Calculated properties

CsRb₃Gd₄O₈ [R3̄m] by HSE06 → E_f -2.65 eV atom⁻¹
La₂NiCdO₆ [R3̄] by LDA (remark: doubtful) → hole conductivity effective mass (directional harmonic mean) 3.348 m_0
Nb₂MoNi [Fm3̄m] by BEEF-vdW → lowest zone-center optical phonon frequency (negative if imaginary) 156.0 cm^-1
Ta₄W₅ [I4/mmm] by PBEsol → mean atomic volume 16.4 Å³/atom
GeSeTe, nanosheet, under an in-plane biaxial strain of -0.5% by MS2 → N(E) within ~0.2 eV of E_F 0.514 states/eV per atom, strain energy per atom 0.990 meV atom⁻¹, mean normal membrane stress (tension positive) -0.415 N/m
Li₂NiIn [F4̄3m] by PET-OMat-S (machine-learned potential) (remark: without LO-TO splitting) → highest-frequency Γ mode without LO–TO splitting 403 cm^-1
Ge₁₀SiC [Cm], under 1 GPa pressure by r²SCAN → theoretical energy gap 0.00 eV
Hf₄Pd₄TlInSb₂ [I4̄] by PET-OMat-S+D3(BJ) (machine-learned potential) → bulk modulus B_0 131 GPa
RaCr2Bi2 [I4/mmm], +2% biaxial strain in the (110) plane, other dimensions held by HSE06 → N(E) within ~0.2 eV of E_F 0.340 states/eV per atom, maximum local spin moment 3.965 Bohr magnetons
Fe3Si2 [R-3m] by PBEsol+DMFT → largest local d moment surviving at long times in the paramagnet 0.908 Bohr magnetons, maximum equal-time d-shell moment 1.897 Bohr magnetons, mass enhancement m*/m 2.253
NbMo₂Se₄Te₂ [P6̄m2] by r2SCAN+D3(BJ) → ρ 6.859 g/cc, avg. NN distance r_NN 2.623 Å, unit-cell parameter a 3.381 Å, lattice parameter c 20.94 Å, mean distance between the niobium site and the 6 closest atoms 2.780 Å
Mg4Sn3S7 [Imm2] by PET-OMAD-S (machine-learned potential) → mean atomic volume 20.3 Å³/atom
C₉H₉ClO₃ [P2₁], under 2 GPa pressure by RS-DDH → theoretical energy gap 5.63 eV
Ir₂Te [P6₃/mmc], cell parameters taken from Pt₂Te by PBEsol → N(E) within ~0.2 eV of E_F 1.260 states/eV per atom
YAgGa [C2/m] by r²SCAN → N(E) within ~0.2 eV of E_F 0.441 states/eV per atom, Voigt–Reuss–Hill shear modulus 43.92 GPa, Young's modulus E in the Hill approximation 112.0 GPa, ν_VRH 0.275, aggregate compressional wave velocity V_P 4.489 km s⁻¹, transverse wave speed c_T in a polycrystalline solid 2.501 km s⁻¹
EuPt [P63/mmc] by PBEsol (remark: without LO-TO splitting) → highest-frequency Γ mode without LO–TO splitting 154 cm^-1
AuCl₃ [P2₁/c], strained +3% in shear between [001] and [010] by M08-HX → theoretical energy gap 4.99 eV
Mg₂ZrPbO₆ [R3] by AM05 → E_f -2.33 eV atom⁻¹
Sr₂CoN₂O₈ [C2/m], under 2 GPa pressure by PBEsol (remark: doubtful: the gap is so narrow that the bands may be crossed or inverted) → theoretical energy gap 0.08 eV
Lu₂GeTe [I4̄2d] by vdW-DF2 (remark: doubtful: it includes the strain energy of another functional's geometry) → E_f -0.65 eV atom⁻¹
PdNiCu₃ [C2/c] by MACE-MPA-0 (machine-learned potential) → bulk modulus B_0 150 GPa
PtCu₅ [P2/m] by MACE-MPA-0 (machine-learned potential) → Voigt–Reuss–Hill shear modulus 54.11 GPa, Young's modulus E in the Hill approximation 144.8 GPa, ν_VRH 0.338, aggregate compressional wave velocity V_P 4.459 km s⁻¹, transverse wave speed c_T in a polycrystalline solid 2.206 km s⁻¹, elastic-constant Debye temperature T_D 315.4 K
Bi3SbO2S4 [Cm], at 4.5 GPa by HSE06 → theoretical energy gap 1.65 eV
Co₈Pt [I4/mmm], uniaxial strain ∥ [110]: +1% by MEAM (force field) → mean atomic volume 11.7 Å³/atom